1. α-cristobalite SiO2(101) with 4.9 single silanols per nm², C atom (in C2H6GaO3; bonded to 3 H and Ga) of the adsorbed product of the step O-GaMe2* + O3 → O-GaMe(CH2-OOOH)* (earlier: GaMe3 binds at O-H and loses Me as CH4), coverage 0.61 per nm²: r²SCAN ΔSCF on r²SCAN+rVV10 geometries (remark: not checked against measurements; the product may have lower forms) C 1s core-level shift relative to C bonded to 3 H and Ga in gas-phase GaMe3 -0.14 eV, initial-state part of the C 1s shift (relative to C bonded to 3 H and Ga in gaseous GaMe3) 0.56 eV, final-state (screening) part of the C 1s shift (relative to C bonded to 3 H and Ga in gaseous GaMe3) -0.70 eV
2. orthorhombic antimony selenide, Si at the Sb position (SiSb), at the 4c position, 5 × Se at ⟨d⟩ = 2.84 Å: HSE06 (remark: a lower state may be missing; not checked against measurements) transition level ε(+1/-1) measured from the VBM 1.04 eV, transition level ε(+1/-1) measured down from the CBM 0.42 eV
3. gas-phase reaction PtMe2(PMe3)2 → PtMe2(PMe3) + PMe3: r²SCAN-D4//PBE0-D3(BJ) (remark: not checked against measurements) ΔH_diss(298 K) of the bond 186.1 kJ/mol
4. a-Cu65Si35, melt-and-quench method: PBEsol (remark: a learned potential made the glass) mass-to-volume ratio m/V 6.74 g/cm³
5. amorphous ternary oxide containing indium and gallium in a mole ratio of 1 to 5, In atom (bonded to 5 O; 3.99 Å from the defect) at an O vacancy (charge +2; the missing O was bonded to 4 Ga; nearest metals Ga at 2.2 Å, Ga at 2.2 Å, Ga at 2.5 Å, Ga at 2.7 Å and Ga at 3.5 Å): HSE06 on r²SCAN geometries (remark: such values missed their lab check, which had only other elements; a learned potential made the glass) ¹¹⁵In C_Q 412 MHz
6. non-crystalline silicon oxycarbide containing 9 atom % C but no H (simulation cell Si42C10O64), reaction Si-C + H2O → Si-OH + H-C of one molecule with one Si-C bond, attack at Si bearing 3 O and 1 C, at one 1.94 Å bond selected for a low-energy TS, leaving C attached to 4 Si with its other bonds at 106°, 110° and 114° to this one: rev-vdW-DF2 on r²SCAN+rVV10 geometries (remark: the same calculation in r2SCAN+rVV10 missed its lab check on reaction energies; the glass is a bond-switching model) net reaction energy E_rxn (reference: molecule in vacuum and empty glass matrix, negative values favorable) -1.02 eV
7. the gas-phase dissociative electron attachment e⁻ + C5F10O → (CF3)2CFC(O)CF2⁻ + F, parent molecule: perfluoro(3-methyl-2-butanone): ωB97M-V//ωB97X-D3(BJ) (remark: not checked against measurements) thermodynamic threshold (T = 0 K) 2.19 eV
8. dissociative ionization of gaseous MoF2Cl4 into MoFCl4 + F⁺ + 2 e⁻ by electron impact: PBE0-D3(BJ)//ωB97X-D3(BJ) (remark: not checked against measurements) thermodynamic threshold (T = 0 K) 20.24 eV
9. AlH(CH3)2* on Al-terminated Al3Ta(110): detailed balance with unit sticking on RPBE//rev-vdW-DF2 (remark: the same calculation in rev-vdW-DF2 missed its lab check on binding energies) log10 of the rate constant for desorption in s⁻¹ at 200 °C 8.3, log10 of the rate constant for desorption in s⁻¹ at 300 °C 10.0, log10 of the rate constant for desorption in s⁻¹ at 400 °C 11.2
10. orthorhombic LuNiGa2 in Cmcm, r²SCAN meta-GGA geometry, axes labelled b, c, a from longest to shortest: HSE06 + Boltzmann transport with a constant mean free path (remark: the same calculation in r2SCAN missed its lab check) ordinary Hall effect (OHE) coefficient in a weak a-axis magnetic field at 295 K (negative for electrons) 2.81 ×10⁻¹⁰ m³/C, 295 K ordinary Hall coeff. (low field, B along b, − for electrons, + for holes) 6.89 ×10⁻¹⁰ m³/C, normal Hall coefficient at 295 K in a weak magnetic field parallel to c (negative for n-type conduction) 2.46 ×10⁻¹⁰ m³/C, direction-averaged initial slope dρ_H/dB of the ordinary Hall resistivity at 295 K (negative if electron-like) 4.05 ×10⁻¹⁰ m³/C
11. amorphous 4:2:3 indium-gallium-zinc oxide, Ga atom (bonded to 4 O; 2.88 Å from the defect) at an O vacancy holding two H (charge +2; as one H on metal and a hydroxyl; the missing O was bonded to 3 In; nearest metals In at 2.1 Å, In at 2.5 Å, Zn at 2.8 Å, In at 2.9 Å and Zn at 3.4 Å): LAK on r²SCAN geometries (remark: such values missed their lab check; a learned potential made the glass; the sign means little, as η is near 1) ⁷¹Ga quadrupole coupling C_Q (eQV_zz/h) -20.5 MHz
12. amorphous 4:1:1 indium-gallium-zinc oxide, O atom (neighbours In at 2.10 Å (which has 5 O), In at 2.20 Å (6 O), In at 2.24 Å (6 O), In at 2.25 Å (6 O); 2.66 Å from the defect) at interstitial H (charge -1; as H on metal; nearest metals Zn at 1.7 Å, In at 2.3 Å, In at 2.4 Å, In at 2.5 Å and In at 3.0 Å): r²SCAN ΔSCF (remark: not checked against measurements; a learned potential made the glass; usually not the lowest form at this charge; includes a lasting rearrangement of the glass; without the cell's charged background, about 0.2 eV higher per unit of positive charge) O 1s chemical shift in binding energy, referenced to the average of all O sites in the defect-free film 0.18 eV
13. m-zirconia, Al at the Zr position (AlZr), charge +1, spin 1, about C1 symmetry, nucleus: Al with 6 O at 1.85 to 2.10 Å, part of the defect, 2.1 Å from the atom with the most spin: HSE06 (remark: a lower, rearranged state exists; the isotropic part lacks core polarization) ²⁷Al principal hyperfine constant A_ii (smallest in magnitude) -6.75 MHz, ²⁷Al principal hyperfine constant A_ii (middle in magnitude) -7.76 MHz, principal ²⁷Al hyperfine coupling of largest magnitude -8.33 MHz
14. Ta- and N-doped o-HfO2 (Pca2₁), Ta on 3.12% of cation sites and N on 1.56% of anion sites, all stresses relaxed to zero, one SQS model Hf31TaO63N, homogeneous (not domain-wall) switching with polar and spacer layers swapped: r²SCAN+rVV10 (remark: not checked against measurements) energy difference between the reversed and initial states at fixed dopant positions 4.5 meV per formula unit, spontaneous polarisation along c, taken as half the switched charge 54.5 μC cm⁻²
15. HF-induced Si–N bond breaking in water at the SiH-NH vertex of a Si4(NH)6 cage that represents silicon nitride and carries H at its remaining vertices, extra explicit waters: 3, etchant: 1 M, mechanism: associative: ωB97M-V/SMD//B3LYP-D4 (remark: this method missed its lab check) free energy of the pre-reaction complex with respect to the isolated reactants at 25 °C 11.4 kJ/mol, ΔG_TS1 relative to the sum of the isolated reactants (Si–F bond making, T = 25 °C) 18.4 kJ/mol, free energy of the adduct intermediate relative to the isolated reactants at 25 °C -52.9 kJ/mol, Gibbs free energy of the product complex relative to the separated reactants at 25 °C -118.1 kJ/mol
16. amorphous Si40C44H60 (SiC:H, [H] = 42 at.%), one N2 molecule, guest in the most stable position of one cell, its centre 2.3 Å from the nearest atom of the empty glass, nearest guest–host pair N–H at 2.43 Å: rev-vdW-DF2 on r²SCAN+rVV10 geometries (remark: not checked against measurements; the glass is a bond-switching model) solution energy E_sol (gas-phase reference, negative = bound) 0.07 eV
17. defect complex V_O + 2 H near the heterointerface of an amorphous HfO2 film on amorphous In2O3, distance from interface 1 into the amorphous HfO2: 0.0 Å: HSE06 (remark: one site in one model; a lower structure may be missing; not checked against measurements) energy released on binding 2 free H atoms at constant charge +2 5.38 eV
18. tetragonal (P4mm) PbTiO3(001) sandwiched between SrO-terminated SrRuO3(001) electrodes under short-circuit conditions, 17 cation planes thick, ending in TiO2, cubic perovskite SrRuO3 strained to fit the film, abrupt single-domain model, with Zr in place of all the outermost cations at its top interface, polarized toward the top interface: PBEsol on r²SCAN+rVV10 geometries (remark: not checked against measurements; sensitive to spin; a band edge is near the Fermi level in r2SCAN+rVV10, so carriers may spill into the film) out-of-plane electric field E_film (negative if opposed to the polarization P) -4.2 MV/cm
19. gaseous [RhCl(cod)]2, cod: 1,5-cyclooctadiene: PBE0-D3(BJ) Rh-L bond length (L bound through Cl) 2.390 Å, min. d(Rh-C) (central atom–ligand) 2.088 Å, longest Rh-C bond length, centre to ligand 2.105 Å, intrinsic atomic orbital charge on the central Rh 0.52 e, q_Bader(Rh), central atom 0.53 e, r(M···M) between the two central atoms 2.943 Å
20. amorphous HfF4, reaction Hf* + 4 F* + 4 Al(CH3)3(g) → Hf vacancy + Hf(CH3)4(g) + 4 AlF(CH3)2(g) at a top Hf atom (originally bonded to 6 F), cell area 1.39 nm²: rev-vdW-DF2//r²SCAN+rVV10 (remark: r2SCAN+rVV10 missed its lab check on which materials etch; one site of one small amorphous model) overall ΔE per removed atom 3.43 eV
21. non-crystalline HfO2 with 6.7 surface OH groups per square nanometer, (cyclopentadienyl)tris(dimethylamido)hafnium adsorbed on a full inhibitor layer of pyrrole (bound by pyrrole + OH* → C4H4N* + H2O; 3.3 per nm²), supercell area of 1.19 nm²: transition-state theory on HSE06-D3(BJ)//r²SCAN+rVV10 (remark: not checked against measurements; one patch of a glass that a learned potential made; with estimated vibrations) Arrhenius activation energy for molecular desorption (250 °C) 1.00 eV, log10[k_des,mol (s⁻¹)] at 150 °C 7.2, log10[k_des,mol (s⁻¹)] at 250 °C 9.5, log10[k_des,mol (s⁻¹)] at 350 °C 11.0
22. Hf-doped wurtzite GaN with Hf on 18.8% of cation sites and charge-compensating vacancies on 6.25% of cation sites, no applied stress, one SQS realization with cell contents Ga36Hf9N48, uniformly poled (one domain): r2SCAN (remark: not checked against measurements) elastic tensor component C11 282 GPa, elastic tensor component C12 124 GPa, elastic tensor component C13 104 GPa, elastic tensor component C33 226 GPa, elastic tensor component C44 76 GPa
23. C2H6/Ge(100)-(2×1)-Cl (one Cl bonded to each dimer atom), associative (non-dissociative) adsorption at 0.78 nm⁻²: rev-vdW-DF2//r²SCAN+rVV10 (remark: not checked against measurements) ΔE_ads (negative means binding) -0.15 eV
24. the reaction Mo(CO)2* → Mo(CO)* + CO* on Si-terminated Mo3Si(110): optB88-vdW//rev-vdW-DF2 (remark: this method puts whole depositions too far uphill) reaction energy for separately adsorbed reactants and products 0.11 eV